DFT results

formula & symmetry & case & functional & remark & result \\
\hline
tetragonal PbSn$_4$Te$_5$ & I4/m & - & GGA-PBEsol & - & formation energy per atom -0.3 eV/atom \\
tetragonal Ni$_2$FePt$_{12}$ & I4/m & - & GGA-PBEsol & - & DOS within ~0.4 eV of E$_F$ 1.343 states/eV per atom; near-E$_F$ spin polarization -14.68 %; largest atomic spin magnetic moment 3.098 Bohr magnetons \\
hexagonal InTi$_4$SiC$_2$ & P-6m2 & - & PET-OMAD-S (machine-learned potential) & - & V/N 14 Å³ per atom \\
La4PSe3 & I4/mmm & - & r²SCAN & - & V/N 28 Å³ per atom \\
Nb3In & Pm-3n & -2% biaxial strain in the (001) plane & MS0 & - & DOS within ~0.2 eV of E$_F$ 1.344 states/eV per atom; strain energy per atom 12.99 meV atom⁻¹; mean in-plane stress σ$_∥$ (positive = tensile) -5.737 GPa \\
WSnSSe2Te & P3m1 & - & rev-vdW-DF2 & - & D$_{calc}$ 7.331 g/cm3; mean NN distance 2.671 Å; lattice parameter a 3.550 Å; unit-cell parameter c 25.74 Å; average distance from the Sn site to its 6 nearest neighbors 2.673 Å \\
orthorhombic CuBiBaTe$_3$ & Cmcm & - & MACE-MPA-0 (machine-learned potential) & - & V/N 33 Å³ per atom \\
monoclinic Zn$_4$CuPt & C2/m & - & PET-OMAD-S (machine-learned potential) & - & lowest zone-center optical phonon frequency (negative if imaginary) 90.99 cm^-1 \\
monoclinic C$_6$H$_6$BrN & P2$_1$/m & - & RS-DDH & - & computed electronic band gap 6.3 eV \\
monoclinic Ni$_5$Pd$_4$CoFe & Cm & -3% (001) biaxial strain & BEEF-vdW & - & DOS within ~0.4 eV of E$_F$ 1.068 states/eV per atom; near-E$_F$ spin polarization -59.74 %; largest atomic spin magnetic moment 2.868 Bohr magnetons \\
orthorhombic CdAu$_2$GeSe$_2$Te$_2$ & Fmm2 & - & PET-OMAD-S (machine-learned potential) & without LO-TO splitting & ω$_{max}$(Γ) 220 cm^-1 \\
orthorhombic SnHgLi$_2$S$_2$Se$_2$ & Fmm2 & - & GGA-PBEsol & - & K$_0$ 37 GPa \\